WMoSTe3 (P3m1), -2% uniaxial strain along [11-20] by rev-vdW-DF2 => V/N 23.0 A^3/atom
Ta2NbBiO10 (Amm2) by r2SCAN+D3(BJ) => m_e* 1.15 m_e